First-principles data

r2SCAN+rVV10 run on lanthanum gold oxide (La3AuO) (Cmcm, orthorhombic) finished: oxygen electric field gradient (Vzz) = -0.21 ×10²¹ V/m², electric field gradient asymmetry η at the oxygen nucleus = 0.91, modulus of the oxygen nuclear quadrupole coupling e²Qq/h = 0.132 MHz, highest O NQR frequency = 0.035 MHz
DFT (r2SCAN) run on intermetallic Sc4Pt2Cu3 (P-3m1, trigonal) finished: average Bader volume of Sc = 11.0 Å^3, average Bader volume of Pt = 28.0 Å^3, average Bader volume of Cu = 18.0 Å^3